Simulation summary

Crystal	Space group	Case	Functional	Remark	Result
GaAl3P4	Cm, no. 8	using the GaAl3As4 cell parameters	DFT-PBEsol	-	mean NN distance 2.457 angstrom; mean bond length between the P site and its 4 nearest neighbours 2.458 angstrom
Ga5P4As	I-4m2	on the lattice of In5P4As	DFT-PBE	-	mean NN distance 2.593 angstrom; mean bond length between the Ga site and its 4 nearest neighbours 2.600 angstrom
Co11Pd3	P3m1, no. 156	+2.4% biaxial strain parallel to (0001), zero out-of-plane strain	DFT-PBEsol	-	mean NN distance 2.469 angstrom; shortest Co–X distance (X in the first shell) 2.410 angstrom; longest Co–neighbour distance in the first coordination sphere 2.659 angstrom
Ba2FeNbO6	P4/mmm	+3% biaxial strain in the (001) plane, other dimensions held	DFT-PBEsol	not the ground state	mean NN distance 2.171 angstrom; shortest Fe–X distance (X in the first shell) 2.055 angstrom; longest Fe–neighbour distance in the first coordination sphere 2.173 angstrom
NaMoC3	Pm-3m, no. 221	using the NaMoO3 cell parameters	DFT (LDA)	-	mean NN distance 2.077 angstrom; mean bond length between the C site and its 2 nearest neighbours 1.918 angstrom
Cd2PI	P3m1, no. 156	-2.4% biaxial strain parallel to (0001), zero out-of-plane strain	rev-vdW-DF2	-	mean NN distance 2.594 angstrom; shortest P–X distance (X in the first shell) 2.454 angstrom; longest P–neighbour distance in the first coordination sphere 2.484 angstrom
Rb2SrCaBr6	P2_1/c, no. 14	using the Rb2SrPbBr6 cell parameters	DFT-PBE	-	mean NN distance 3.102 angstrom; mean bond length between the Ca site and its 6 nearest neighbours 2.975 angstrom
TaNbN2	P-6m2, no. 187	+3.6% [1-100] uniaxial strain, lateral dimensions fixed	DFT-PBE	-	mean NN distance 2.247 angstrom; shortest N–X distance (X in the first shell) 2.244 angstrom; longest N–neighbour distance in the first coordination sphere 2.288 angstrom
TiPtSe4	P2/m	on the lattice of ZrPtSe4	PBE+D3(BJ)	-	mean NN distance 2.550 angstrom; mean bond length between the Ti site and its 6 nearest neighbours 2.582 angstrom
Pb4SSeTe2	C2/m, no. 12	+1.5% [100] uniaxial strain, lateral dimensions fixed	DFT (LDA)	-	mean NN distance 3.035 angstrom; shortest S–X distance (X in the first shell) 2.969 angstrom; longest S–neighbour distance in the first coordination sphere 2.981 angstrom
Ba3HfPb2O9	Pmm2, no. 25	using the Ba3HfTi2O9 cell parameters	DFT-PBE	-	mean NN distance 2.208 angstrom; mean bond length between the Pb site and its 5 nearest neighbours 2.061 angstrom
Ga3PAs2	P3m1, no. 156	using the Al3PAs2 cell parameters	DFT-PBE	-	mean NN distance 2.429 angstrom; mean bond length between the Ga site and its 4 nearest neighbours 2.449 angstrom
Ru3Co	Imm2, no. 44	+3% [010] uniaxial strain, lateral dimensions fixed	DFT-PBEsol	-	mean NN distance 2.611 angstrom; shortest Co–X distance (X in the first shell) 2.610 angstrom; longest Co–neighbour distance in the first coordination sphere 2.662 angstrom
Ga3B3N5As	P3m1, no. 156	-2.4% biaxial strain parallel to (0001), zero out-of-plane strain	PBE+D3(BJ)	-	mean NN distance 1.745 angstrom; shortest As–X distance (X in the first shell) 2.441 angstrom; longest As–neighbour distance in the first coordination sphere 2.441 angstrom
spinel Sn3N4	Fd-3m	+1.8% shear strain between [110] and [001]	DFT-PBE	-	mean NN distance 2.145 angstrom; shortest N–X distance (X in the first shell) 2.113 angstrom; longest N–neighbour distance in the first coordination sphere 2.207 angstrom
SnGe4STe4	R3m, no. 160	+1.5% biaxial strain parallel to (11-20), zero out-of-plane strain	rev-vdW-DF2	-	mean NN distance 2.834 angstrom; shortest S–X distance (X in the first shell) 2.754 angstrom; longest S–neighbour distance in the first coordination sphere 3.143 angstrom